Simulation summary

Cl2 Cs1 I1 Ti1 (P4/mmm, no. 123) (uniaxial strain ∥ [100]: -2.25%, transverse dimensions constant) was studied in revPBE, where its DOS near EF (about ±0.2 eV) equals 0.785 states/eV per atom, its spin polarization P close to the Fermi level equals 100 %, its largest local magnetic moment (spin contribution) equals 1.812 Bohr magnetons, its total energy per atom referenced to zero strain equals 1.783 meV atom⁻¹ and its tension-positive uniaxial stress equals -0.964 GPa.
Within vdW-DF-C09, Ag2 In1 Mg1 (Fm-3m, no. 225) (cell parameters taken from MgAg2Cd) is found to have a DOS near EF (about ±0.2 eV) of 0.196 states/eV per atom and a mean magnitude of the group velocity on the Fermi surface of 14.68 10⁵ m/s.